## ordered Ba₀.₅Ca₁.₅SnBi (space group Fmmm)
GGA-PBEsol results
transverse elastic wave velocity in the polycrystal: 1.699 km s⁻¹
θD from elastic constants: 180.8 K